Simulation summary

At the PBEsol on rescaled r2SCAN geometries level, the Mo_Cu-B_i pair in cubic Cu [Fm-3m] (108-site supercell, 2.01 Å apart, sharing 4 host neighbours, B beside 5 Cu) (remark: not checked against measurements; the lone B has another site of nearly the same energy) shows an E_bind (> 0 attractive, < 0 repulsive) of 0.604 eV.